Compound; Case; Functional; Remark; W 4f7/2 core-level binding energy (CLBE, Fermi-level reference, aligned to one measured peak) [eV]; W 4f7/2 core-level shift with respect to the substrate line [eV]
adsorbate-free W (110) facet; "W atom (in F3W; bonded to 3 F, and to 2 W of the surface) of the adsorbed product of the step WF4* → WF3* + F* (earlier: WF6 dissociates at its bond to F, then the fragment gives F to the face), surface coverage 0.88 nm⁻²"; PBEsol ΔSCF on r²SCAN+rVV10 geometries; "its lab check passed, but had no case like this; the product may have lower forms; less sure for a transition metal in a compound"; 31.92; 0.53